Simulation summary

With PBE, we obtain for Sn2SiGeO8 (Immm) (remark: doubtful) a mean electronic relative permittivity of 4.467 and a long-wavelength refractive index (mean over directions) of 2.113.
Calculations on In₄YSc₃N₈ (P3m1) with revTPSS yield a volume of 15.5 Å³ per atom.
Calculations on HgZnSeTe (R3m) (-3% biaxial strain in the (10-10) plane) with r²SCAN yield an energy relative to the unstrained cell of 13.15 meV/atom and a mean in-plane stress, positive in tension of -2.264 GPa.
With PBE, we obtain for Zn6S5Te (Cm) (+2% uniaxial strain along [100]) a hole mass (harmonic mean over directions) of 0.312 m_e, an energy relative to the unstrained cell of 2.121 meV/atom and a uniaxial stress, positive in tension of 1.645 GPa.
With PET-OMAD-S (machine-learned potential), we obtain for α-YAl₃ ((0001) biaxial strain, ε = -1.2%) an energy relative to the unstrained cell of 2.008 meV/atom and a mean in-plane stress, positive in tension of -1.419 GPa.
With PET-OMat-S (machine-learned potential), we obtain for ThRh₂Si₂ (I4/mmm) ((100) biaxial strain, ε = -1.2%) a lowest optical phonon at the zone centre (negative if imaginary) of 110.8 cm⁻¹.
Calculations on Zn₃S₂Se (P3m1) ((0001) biaxial strain, ε = +2%) with PBEsol yield a volume of 20.8 Å³ per atom.
Calculations on Ta₃Mo (P4/mmm) with EAM (force field) yield a volume of 17.3 Å³ per atom.
Calculations on ordered Sc₀.₅Al₀.₅N (R3̄m) ((101̄0) biaxial strain, ε = +1.2%) with PBE yield a strain normal to the (10-10) plane of -0.603 %.
Calculations on K₂PtC₂ (P3̄m1) with TPSS (remark: doubtful) yield a hole mass (harmonic mean over directions) of 0.490 m_e.
Calculations on ordered In₀.₅Al₀.₅P₀.₅Sb₀.₅ (R3m) ((0001) biaxial strain, ε = -2%) with SevenNet-l3i5 (machine-learned potential) yield a lowest optical phonon at the zone centre (negative if imaginary) of 62.49 cm⁻¹.
Calculations on ordered MgSn₀.₅Si₀.₅N₂ (I4̄) (under uniaxial strain of -1.6% in the [001] direction) with PET-OMAD-S+D3(BJ) (machine-learned potential) yield an energy relative to the unstrained cell of 0.427 meV/atom and a uniaxial stress, positive in tension of -0.792 GPa.
With PBE+D3, we obtain for ordered In₀.₅Ga₀.₅S (P6̄m2) a hole mass (harmonic mean over directions) of 0.352 m_e.
Calculations on In₅GaN₆ (P3m1) (under uniaxial strain of -0.5% in the [0001] direction) with PBE yield a volume of 15.3 Å³ per atom.
With PBEsol, we obtain for Mg₃Zn₃SSe₅ (P3m1) a volume of 23.6 Å³ per atom.
Calculations on InGaO₃ (R3c) (+4.5% strain along [0001], no Poisson relaxation) with PBEsol yield a mean electron mass of 0.16 electron masses.